formula, space group, system, method, surface formation energy [J m-2]
KNaTe, #62, "(001) facet, thickness t = 9.2 Å", r2SCAN meta-GGA, 0.31